Computed values

rev-vdW-DF2 predicts that the reaction MoO2I2* → MoOI2* + O* on Mo(321) precovered with 10.8 O per nm² (1.11 nm² cell) (remark: the barrier may be far too high, as the path may not begin at the reactant's lowest pose; the saddle has no imaginary mode on a rigid slab; the layer rearranges into a higher form than its reference, and a lower one may exist) has a Mo-O distance in the transition state (breaking bond) of 2.43 Å, a net Bader charge on the adsorbate in the transition state of -1.54 e and a zero-point correction to the forward barrier of -0.03 eV.